Computed values

| Formula | Symmetry | Functional | Heat of formation [eV/atom] |
|---|---|---|---|
| NbVN2 | Pmm2 | LAK | -1.13 |
| AlGaP₂ | No. 160 | DFT (PBEsol) | -0.49 |